At the RPBE level, V_Ir migration along the CsCl-type IrAl Σ3(112)[1-10] STGB (remark: not checked against measurements) shows a segregation energy from the same defect in bulk IrAl (negative if bound) of 0.36 eV.